Simulation summary

PbSi2Ge2 [Cm]
functional: SCAN
density of states within about 0.2 eV of the Fermi level: 0.052 states/eV per atom

HfZrSi2As2 [P4mm]
functional: optPBE-vdW
remark: doubtful
density of states within about 0.2 eV of the Fermi level: 0.347 states/eV per atom

NbAl7 [Fm-3m]
functional: rSCAN
density of states within about 0.2 eV of the Fermi level: 0.553 states/eV per atom

ZrPt2Cu [I4/mmm], on the lattice of TiPt2Cu
functional: GGA-PBEsol
density of states within about 0.2 eV of the Fermi level: 0.348 states/eV per atom
mean Fermi velocity: 6.022 10⁵ m/s

TaW5 [Cmmm], 6 GPa
functional: GGA-PBEsol
density of states within about 0.2 eV of the Fermi level: 0.377 states/eV per atom

VNbCSn [P-6m2]
functional: rev-vdW-DF2
density of states within about 0.2 eV of the Fermi level: 0.595 states/eV per atom

Mo2Ru [P-3m1]
functional: WC
density of states within about 0.2 eV of the Fermi level: 1.250 states/eV per atom

YNiC2 [Amm2]
functional: LDA
density of states within about 0.2 eV of the Fermi level: 0.326 states/eV per atom
mean Fermi velocity: 3.478 10⁵ m/s

Nb5Ga [P2/m], uniaxially strained by +1.5% along [100]
functional: optPBE-vdW
density of states within about 0.2 eV of the Fermi level: 0.890 states/eV per atom

ZnSnAsSb [R3m]
functional: optB88-vdW
density of states within about 0.2 eV of the Fermi level: 0.058 states/eV per atom

Ta2Si [P4/nmm]
functional: r2SCAN+SOC
density of states within about 0.2 eV of the Fermi level: 0.464 states/eV per atom

Hf2NiIr [Fm-3m]
functional: HSE
density of states within about 0.2 eV of the Fermi level: 0.567 states/eV per atom

Ba3Ca [Pmm2]
functional: r²SCAN
density of states within about 0.2 eV of the Fermi level: 1.421 states/eV per atom
Drude plasma energy (mean over directions): 1.675 eV
resistivity times mean free path, ρλ (mean over directions): 47.23 10⁻¹⁶ Ω m²

Mg4PdCu [I422]
functional: LDA
remark: doubtful
density of states within about 0.2 eV of the Fermi level: 0.452 states/eV per atom

SrLaAg2Ga2 [P-3m1], +2.4% uniaxial strain along [11-20]
functional: HSE12
density of states within about 0.2 eV of the Fermi level: 0.565 states/eV per atom
uniaxial stress, positive in tension: 2.036 GPa

W4TiC5 [P-6m2]
functional: HSEsol
density of states within about 0.2 eV of the Fermi level: 0.208 states/eV per atom
spin polarisation near the Fermi level: 32.41 %
largest spin moment on one atom: 0.374 μB

Pt5GaP [P4/mmm], uniaxially strained by -3% along [110]
functional: rev-vdW-DF2
density of states within about 0.2 eV of the Fermi level: 0.204 states/eV per atom
energy relative to the unstrained cell: 15.11 meV/atom
uniaxial stress, positive in tension: -10.74 GPa

MoZr2TiN4 [Cmmm]
functional: HISS
density of states within about 0.2 eV of the Fermi level: 0.166 states/eV per atom

CsCl-type PdAl
functional: LDA
density of states within about 0.2 eV of the Fermi level: 0.316 states/eV per atom
mean Fermi velocity: 10.50 10⁵ m/s

TiNbSi2As2 [P4mm]
functional: rev-vdW-DF2
density of states within about 0.2 eV of the Fermi level: 0.316 states/eV per atom

LaPdGe [I4_1md]
functional: r²SCAN
density of states within about 0.2 eV of the Fermi level: 0.549 states/eV per atom

TiMoSi [Fmmm], in the ZrMoSi lattice
functional: r²SCAN
density of states within about 0.2 eV of the Fermi level: 0.934 states/eV per atom
Drude plasma energy (mean over directions): 3.484 eV
resistivity times mean free path, ρλ (mean over directions): 12.70 10⁻¹⁶ Ω m²

PtRhB2 [I-4m2], 4.5 GPa
functional: HISS+SOC
density of states within about 0.2 eV of the Fermi level: 0.292 states/eV per atom
mean Fermi velocity: 7.033 10⁵ m/s

Ti2MoCr [Fm-3m]
functional: MVS
remark: not the ground state
density of states within about 0.2 eV of the Fermi level: 0.940 states/eV per atom
mean Fermi velocity: 3.024 10⁵ m/s
spin polarisation near the Fermi level: -20.03 %
largest spin moment on one atom: 3.286 μB

LiAgZnIn [F-43m], on the lattice of PdAgZnIn
functional: r2SCAN+SOC
density of states within about 0.2 eV of the Fermi level: 0.234 states/eV per atom
mean Fermi velocity: 12.99 10⁵ m/s

Co2Sn2Ge [P-3m1]
functional: optB88-vdW
density of states within about 0.2 eV of the Fermi level: 0.713 states/eV per atom

SrMgAu2Ga2 [P-3m1]
functional: HSEsol+SOC
density of states within about 0.2 eV of the Fermi level: 0.298 states/eV per atom

NbO [Pm-3m], uniaxially strained by +1% along [111]
functional: LDA
density of states within about 0.2 eV of the Fermi level: 0.394 states/eV per atom
energy relative to the unstrained cell: 1.156 meV/atom
uniaxial stress, positive in tension: 3.004 GPa

CSi2 [I4_1/amd]
functional: GGA-PBEsol
density of states within about 0.2 eV of the Fermi level: 0.221 states/eV per atom

CoSn2 [I4/mcm], uniaxially strained by -3% along [110]
functional: HSE
density of states within about 0.2 eV of the Fermi level: 0.321 states/eV per atom
energy relative to the unstrained cell: 10.63 meV/atom
uniaxial stress, positive in tension: -6.357 GPa

MgV3N [Pm-3m]
functional: GGA-PBEsol
density of states within about 0.2 eV of the Fermi level: 1.456 states/eV per atom
shear modulus (Hill average): 50.45 GPa
Young's modulus (Hill average): 139.2 GPa
elastic constant C11: 256.3 GPa
elastic constant C12: 161.2 GPa
elastic constant C44: 52.48 GPa

V3TaN [Pm-3m]
functional: r2SCAN+SOC
density of states within about 0.2 eV of the Fermi level: 1.028 states/eV per atom